Computed values

At the rev-vdW-DF2 level, AlH(hfac) adsorbed on Al/Cu-terminated η2-CuAl(001) (axes b < c < a) (hfac: hexafluoroacetylacetonate) (remark: some starts fell apart, so it may be short-lived) shows a longest O-C bond length in the adsorbate of 1.46 Å, a d_max(C-C) within the adsorbate of 1.52 Å and a longest C-F bond length in the adsorbate of 1.39 Å.